harmonic transition-state theory on RPBE//rev-vdW-DF2 gives the reaction C2H5* → C2H4* + H* on Ni-terminated δ-Ni2Si(100) (axes b < a < c) a log10 of the forward rate constant in s⁻¹ (200 °C) of 11.6, a log10 of the forward rate constant in s⁻¹ (300 °C) of 11.9, a log10 of the forward rate constant in s⁻¹ (400 °C) of 12.1 and a log10 of the backward rate constant in s⁻¹ (300 °C, per site at unit coverages) of 8.8. harmonic transition-state theory on RPBE//rev-vdW-DF2 predicts that the H-transfer step from adsorbed HCHO to the Mo(321) surface, HCHO* → HCO* + H* has a log10 of the forward rate constant in s⁻¹ (200 °C) of 8.9, a log10 of the forward rate constant in s⁻¹ (300 °C) of 9.7, a log10 of the forward rate constant in s⁻¹ (400 °C) of 10.2, a log10 of the backward rate constant in s⁻¹ (300 °C, per site at unit coverages) of 5.0 and a log10 of the reaction probability per collision from the gas (300 °C) of 0.0. harmonic transition-state theory on r²SCAN+rVV10//rev-vdW-DF2 predicts that CH3CH(CH2)CH3(a) → CH3C(CH2)CH3(a) + H(a) on CoAl(110)-Al/Co (remark: the same calculation in rev-vdW-DF2 missed its lab check on barriers; the slab's lower magnetic state isn't used) has a log10 of the forward rate constant in s⁻¹ (200 °C) of 11.6, a log10 of the forward rate constant in s⁻¹ (300 °C) of 11.7, a log10 of the forward rate constant in s⁻¹ (400 °C) of 11.7 and a log10 of the backward rate constant in s⁻¹ (300 °C, per site at unit coverages) of 5.2. harmonic transition-state theory on r²SCAN+rVV10//rev-vdW-DF2 gives the reaction Ir(EtCp)* + O* → Ir(cyclo[C(CHCH3)CHCHCHCH])* + OH* on Ir(111) (remark: the same calculation in rev-vdW-DF2 missed its lab check on barriers) a log10 of the forward rate constant in s⁻¹ (200 °C, per site at unit coverages) of 0.6, a log10 of the forward rate constant in s⁻¹ (300 °C, per site at unit coverages) of 2.8, a log10 of the forward rate constant in s⁻¹ (400 °C, per site at unit coverages) of 4.3 and a log10 of the backward rate constant in s⁻¹ (300 °C, per site at unit coverages) of 6.3. harmonic transition-state theory on optB88-vdW//rev-vdW-DF2 predicts that the elementary step C2* → 2C* on the (111) facet of Ni (remark: the same calculation in rev-vdW-DF2 missed its lab check on barriers) has a log10 of the forward rate constant in s⁻¹ (200 °C) of -2.6, a log10 of the forward rate constant in s⁻¹ (300 °C) of 0.1, a log10 of the forward rate constant in s⁻¹ (400 °C) of 2.0 and a log10 of the backward rate constant in s⁻¹ (300 °C, per site at unit coverages) of 3.6. harmonic transition-state theory on optB88-vdW//rev-vdW-DF2 predicts that the reaction Al(CH3)2Cl* → Al(CH3)2* + Cl* on Al-terminated θ-CuAl2(001) precovered with 2.2 acac per nm² (1.83 nm² cell, acac: acetylacetonate) (remark: the same calculation in rev-vdW-DF2 missed its lab check on clean surfaces' barriers; the surface itself rearranges; the layer has a lower arrangement that the search missed; the saddle has no imaginary mode on a rigid slab; may be too fast, as any rise to the separated fragments isn't counted) has a log10 of the forward rate constant in s⁻¹ (200 °C) of 3.7, a log10 of the forward rate constant in s⁻¹ (300 °C) of 5.2 and a log10 of the forward rate constant in s⁻¹ (400 °C) of 6.3. harmonic transition-state theory on r²SCAN+rVV10//rev-vdW-DF2 predicts that the reaction TiI2* + H* → TiI* + HI* on Al-terminated Al3Ti(110) (remark: the same calculation in rev-vdW-DF2 missed its lab check on barriers; only an estimate, as no saddle converged) has a log10 of the forward rate constant in s⁻¹ (200 °C, per site at unit coverages) of -8.8, a log10 of the forward rate constant in s⁻¹ (300 °C, per site at unit coverages) of -5.0, a log10 of the forward rate constant in s⁻¹ (400 °C, per site at unit coverages) of -2.3 and a log10 of the backward rate constant in s⁻¹ (300 °C, per site at unit coverages) of 12.0. harmonic transition-state theory on r²SCAN+rVV10//rev-vdW-DF2 gives the reaction Ta((CH3)3CNH)(NH)* + H* → Ta(NH)* + (CH3)3CNH2* on N-terminated ε-TaN(10-11) (remark: the same calculation in rev-vdW-DF2 missed its lab check on barriers; the saddle is only one stage's, and another may be higher; DFT didn't follow the whole path) a log10 of the forward rate constant in s⁻¹ (200 °C, per site at unit coverages) of -19.1, a log10 of the forward rate constant in s⁻¹ (300 °C, per site at unit coverages) of -13.3, a log10 of the forward rate constant in s⁻¹ (400 °C, per site at unit coverages) of -9.2 and a log10 of the backward rate constant in s⁻¹ (300 °C, per site at unit coverages) of -1.8. harmonic transition-state theory on r²SCAN+rVV10//rev-vdW-DF2 predicts that the reaction Rh(EtCp)(CO)2* + O* → Rh(EtCp)(CO)* + CO2* on Rh(111) (remark: the same calculation in rev-vdW-DF2 missed its lab check on barriers; the slab's lower magnetic state isn't used) has a log10 of the forward rate constant in s⁻¹ (200 °C, per site at unit coverages) of -2.0, a log10 of the forward rate constant in s⁻¹ (300 °C, per site at unit coverages) of 0.6, a log10 of the forward rate constant in s⁻¹ (400 °C, per site at unit coverages) of 2.4 and a log10 of the backward rate constant in s⁻¹ (300 °C, per site at unit coverages) of 3.1. harmonic transition-state theory on rev-vdW-DF2 gives CoH(PF3)4* → Co(PF3)4* + H* on the Si-terminated CoSi2(111) surface (remark: this method missed its lab check on barriers) a log10 of the forward rate constant in s⁻¹ (200 °C) of 5.1, a log10 of the forward rate constant in s⁻¹ (300 °C) of 6.6, a log10 of the forward rate constant in s⁻¹ (400 °C) of 7.6 and a log10 of the reaction probability per collision from the gas (300 °C) of -6.6. harmonic transition-state theory on optB88-vdW//rev-vdW-DF2 gives the reaction Al(EtCp)(CH3)* → Al(EtCp)* + CH3* on Al/Ni-terminated NiAl(110) (remark: the same calculation in rev-vdW-DF2 missed its lab check on barriers) a log10 of the forward rate constant in s⁻¹ (200 °C) of 8.3, a log10 of the forward rate constant in s⁻¹ (300 °C) of 9.0, a log10 of the forward rate constant in s⁻¹ (400 °C) of 9.4 and a log10 of the backward rate constant in s⁻¹ (300 °C, per site at unit coverages) of 10.6. harmonic transition-state theory on RPBE//rev-vdW-DF2 predicts that the reaction Mo(NH2)(HI)* → Mo(NH2)* + HI* on Mo/N-terminated β-Mo2N(001) has a log10 of the forward rate constant in s⁻¹ (200 °C) of 7.7, a log10 of the forward rate constant in s⁻¹ (300 °C) of 8.6, a log10 of the forward rate constant in s⁻¹ (400 °C) of 9.2 and a log10 of the backward rate constant in s⁻¹ (300 °C, per site at unit coverages) of 12.3.